| compound | case | method | remark | ²⁷Al Fermi contact coupling A$_{iso}$ [MHz] | ²⁷Al dipolar hyperfine coupling b (A$_∥$ = a$_{iso}$ + 2b) [MHz] |
|---|---|---|---|---|---|
| wurtzite aluminum nitride | Pt$_{Al}$, charge -1, spin 1, about Cs symmetry, nucleus: Al with 4 N at 1.85 to 1.90 Å, 3.1 Å from the atom with the most spin, mean of 2 alike | r²SCAN on HSE06 geometries | the isotropic part lacks core polarization | -4.79 | -0.34 |